Computed values

Ba2AgCu in Pmc21, #26, La_{Ba} center (next to 4 Ag and 3 Cu), 1/16 substitution / PBEsol / density of states within about 0.4 eV of the Fermi level 0.725 states/eV per atom
RbNaHgF6 in P312, neutral Rb interstitial, 27-atom cell, from the pure elements / r²SCAN / formation energy -5.73 eV
Cs2BiF6 in P-3m1, (10-10) surface, 22.4 Å film / LDA / work function 5.38 eV
ordered WS0.5Se1.5 in P3m1, #156, neutral Se_{S} center (site 2 of 2), 48 atoms/cell / GW (G0W0 from r2SCAN) / calculated widest gap near the Fermi level 1.187 eV / calculated gap between filled and empty levels 1.187 eV